Computed values

compound; space group; system; method; remark; result
Ge(100)-(2×1), with one OH and one H on each dimer, and every OH on the same side of the row; -; band of the symmetric N-C stretch of CH3 bonded to N (3 modes per cell) at the reacting site after the step O-H* + Hf(NMe2)4 → O-Hf(NMe2)3* + HNMe2, 1.3 nm² cell; r2SCAN+rVV10; "not checked against measurements; the product may have lower forms"; IR intensity per cell with the field normal to the surface 27 km/mol
non-crystalline In-Ga oxide of metal composition In:Ga = 3:1; -; "O atom (bonded to 3 In; 2.20 Å from the defect) at an O vacancy (charge +2; the missing O was bonded to 3 In and 1 Ga; nearest metals In at 2.2 Å, Ga at 2.2 Å, In at 2.3 Å, In at 2.5 Å and In at 3.3 Å)"; LAK on r2SCAN geometries; "such values missed their lab check; a learned potential made the glass; the structure isn't a minimum in HSE06"; ¹⁷O quadrupole coupling C_Q (eQV_zz/h) 3.13 MHz
HfZrO4; Pc; Al on Zr's site next to W on Hf's site, polar orthorhombic phase, Hf and Zr in alternate (001) planes, charge 0, spin 1/2, about C1 symmetry, nucleus: Zr with 7 O at 2.03 to 2.31 Å, 3.45 Å from the atom with the most spin; PBEsol on HSE06 geometries; "hardly checked against measurements for such a metal; the isotropic part is numerically unsure by about 3 MHz; the isotropic part lacks core polarization"; a_iso(⁹¹Zr) -10.4 MHz
a free-standing (011) film of 8 cation layers cut from polar orthorhombic (Pca21) HfO2; -; polar axis c, 1×2 cell, with 3 × (OH⁻ added on the positive face and H⁺ added on the negative face) per 74 Å² cell; one-shot HSE06 on r2SCAN+rVV10 orbitals and geometries; "this method missed its lab check; it may have no barrier to the lower form; sensitive to the arrangement of H; only metastable; the k-mesh can miss a band edge"; "ionization energy (IE) from the bulk VBM at the face with positive polarization charge 7.65 eV; ionisation potential from the bulk valence band maximum at the negatively polarised face 7.49 eV"